Computed values

At the DFT (r2SCAN) level, tetragonal Al1 Pt2 Sr1 Zn1 [I$\bar{4}$m2, no. 119] shows a 400–700 nm absorption cross section per volume of a sphere in water in the small-particle limit of 22 μm²/μm³ and a 700–1350 nm absorption cross section per volume of a sphere in water in the small-particle limit of 6.1 μm²/μm³.

According to DFT (r2SCAN), monoclinic Hf2 Ni1 Si2 [C2/m, no. 12] has a 400–700 nm absorption cross section per volume of a sphere in water in the small-particle limit of 13 μm²/μm³ and a 700–1350 nm absorption cross section per volume of a sphere in water in the small-particle limit of 5.3 μm²/μm³.

According to DFT (r2SCAN), monoclinic P4 Ru5 Ti3 [Pm, no. 6] has a 400–700 nm absorption cross section per volume of a sphere in water in the small-particle limit of 10 μm²/μm³ and a 700–1350 nm absorption cross section per volume of a sphere in water in the small-particle limit of 2.9 μm²/μm³.

At the DFT (r2SCAN) level, Sr2Pd6Sb3 [P-62m] shows a 400–700 nm absorption cross section per volume of a sphere in water in the small-particle limit of 20 μm²/μm³ and a 700–1350 nm absorption cross section per volume of a sphere in water in the small-particle limit of 5.7 μm²/μm³.

According to DFT (r2SCAN), tetragonal Ir3 Sc1 [I4/mmm, no. 139] has a 400–700 nm absorption cross section per volume of a sphere in water in the small-particle limit of 11 μm²/μm³ and a 700–1350 nm absorption cross section per volume of a sphere in water in the small-particle limit of 3.4 μm²/μm³.

According to DFT (r2SCAN), trigonal Ge2 Pt2 Rh1 Y1 [P$\bar{3}$m1, no. 164] has a 400–700 nm absorption cross section per volume of a sphere in water in the small-particle limit of 20 μm²/μm³ and a 700–1350 nm absorption cross section per volume of a sphere in water in the small-particle limit of 4.8 μm²/μm³.

According to DFT (r2SCAN), monoclinic Nb1 Rh2 Zr6 [C2/m, no. 12] has a 400–700 nm absorption cross section per volume of a sphere in water in the small-particle limit of 13 μm²/μm³ and a 700–1350 nm absorption cross section per volume of a sphere in water in the small-particle limit of 3.9 μm²/μm³.

At the DFT (r2SCAN) level, monoclinic Ag2 Ga4 Mg3 [C2/m, no. 12] shows a 400–700 nm absorption cross section per volume of a sphere in water in the small-particle limit of 8.9 μm²/μm³ and a 700–1350 nm absorption cross section per volume of a sphere in water in the small-particle limit of 3.6 μm²/μm³.